- MgBa8 [#139], (110) face, 10.1 Å thin film: r²SCAN E_surf 0.36 J/m^2
- CoFe3Mn [#44]: GGA-PBEsol (remark: doubtful) bulk elastic modulus 234 GPa
- AlScN2 [#156], (11-20) face, 5.0 Å thin film: HSE06 electron affinity 2.10 eV
- BiIn5Au6 [#155]: HSE06 calculated E_gap 0.00 eV
- Ti [R-3m], (11-20) surface, 7.2 Å film: r²SCAN nearest-neighbor distance averaged over all atoms 2.749 Å, extent of the slab's atomic coordinates along the surface normal 5.627 Å, minimum atomic pair distance r_min 2.692 Å
- Ga5Sc4Ca [#123]: GGA-PBEsol average volume per atom 19.1 A^3/atom
- BiBaBO4 [#12]: GGA-PBEsol bulk elastic modulus 52 GPa
- GaZn4Pt5 [#123], (101) face, 8.4 Å thin film: r²SCAN (remark: doubtful: the cells may differ in a second way, such as a distortion that only some of them made, so their differences needn't come from the stated change) work function 4.89 eV
- Ni2PtMo [#139], (100) face, 7.5 Å thin film: LDA work function 4.89 eV
- AlHg2CuSe4 [#82]: GGA-PBEsol calculated E_gap 0.00 eV
- InSc4C2S [#187], (11-20) face, 8.4 Å thin film: HISS (remark: doubtful: it includes the strain energy of another functional's geometry) E_surf 1.73 J/m^2
- NiCu3Te2Se2 [#35]: HSE06 ΔEf -0.10 eV per atom
- NiBa3N2O [#123], neutral Ba-site vacancy (6-fold site), vs. pure elements, 28 atoms/cell: r²SCAN defect formation enthalpy ΔHf 4.02 eV
- GaTi2C MAX phase [#194], Cu dopant on a Ti site, 1 out of 16: GGA-PBEsol energy of substitution 3.63 eV
- InFe7N2 [#225]: GGA-PBEsol N(E) within ~0.4 eV of EF 1.170 states/eV per atom, spin polarisation near the Fermi level -23.11 %, max. atomic spin moment ms 3.015 μB
- CuHgF5 [C2/m], Cd substituting for Hg, 1 in 4: vdW-DF2 (remark: doubtful: it includes the strain energy of another functional's geometry) energy of substitution -2.60 eV
- BiIrSr2O6 [#2]: HSEsol (remark: not the ground state; doubtful) calculated E_gap 0.72 eV
- ZrGe3 [#63], (001) face, 11.5 Å thin film: r2SCAN+SOC (remark: doubtful: it includes the strain energy of another functional's geometry) E_surf 0.96 J/m^2
- SnPd6La2 [#164], (10-11) face, 3.9 Å thin film: HSE06 calculated E_gap 0.00 eV
- 1T'-TaTe2, I dopant on a Te site (site 2 of 3), 1 out of 18: r2SCAN+D3(BJ) (remark: doubtful: the cells may differ in a second way, such as a distortion that only some of them made, so their differences needn't come from the stated change) energy of substitution -0.34 eV
- TiZrTe4 [#10], Cu dopant on a Ti site, 1 out of 4: PET-OMAD-S (machine-learned potential) (remark: doubtful: it includes the strain energy of another functional's geometry) energy of substitution 3.01 eV
- Zn2Ni3Ti [#164]: HSE06 N(E) within ~0.4 eV of EF 0.509 states/eV per atom
- CoBaGe [#129]: GGA-PBEsol N(E) within ~0.2 eV of EF 0.762 states/eV per atom, spin polarisation near the Fermi level -12.07 %, arithmetic mean of the Voigt and Reuss shear moduli 15.17 GPa, isotropic Young's modulus in the Voigt–Reuss–Hill (VRH) scheme 37.95 GPa, C11 83.24 GPa, C12 15.28 GPa
- AgNi2Pd3V6 [#12]: GGA-PBEsol bulk elastic modulus 213 GPa
- CrCsP2S7 [#5], Cl dopant on a S site (site 1 of 4), 1 out of 28: HSE06 energy of substitution 0.61 eV
- InAg2Mg8 [#44], (010) face, 7.1 Å thin film: LDA N(E) within ~0.2 eV of EF 0.364 states/eV per atom
- PtRbCsC2 [#156], (11-20) face, 8.2 Å thin film: HSE12 calculated E_gap 1.33 eV
- NbTiSr2B8 [#71]: PET-OMat-S (machine-learned potential) bulk elastic modulus 169 GPa
- NiAs-type AlP [#194], Mo dopant on an Al site, 1 out of 24: HSE06 energy of substitution 0.56 eV
- HfSnPtSe6 [R3], sheet, 1 layer: HSE06+D3(BJ) (remark: doubtful: it includes the strain energy of another functional's geometry) ΔEf -0.60 eV per atom
- In4NAs3 [#4], Al dopant on an In site (site 2 of 4), 1 out of 16: HSE12 calculated HOMO-LUMO gap 0.066 eV
- CoPtGe4 [R-3m]: GGA-PBEsol average volume per atom 16.2 A^3/atom